| compound | space group | measured | functional | computed band gap [eV] |
|---|---|---|---|---|
| AgSbSe$_{2}$ (silver antimony diselenide) | R$\bar{3}$m, No. 166 | AgSbSe2 (Fm-3m): band gap = 0.58 eV (298 K) | hybrid DFT (HSE06) | 0.3 |